Calculated properties

According to PET-MAD-S 1.6 (machine-learned potential), a two-dimensional (2D) nanosheet of Ta3Te4S2 (remark: doubtful: the cell and its end members may not have kept one structure) has an energy of mixing from TaS2 and TaTe2 as such sheets of -7.47 meV/atom.
At the GGA-PBE level, a two-dimensional (2D) nanosheet of Ta3Te5S (remark: doubtful: it includes the strain energy of another functional's geometry) shows an energy of mixing from TaS2 and TaTe2 as such sheets of 8.881 meV/atom.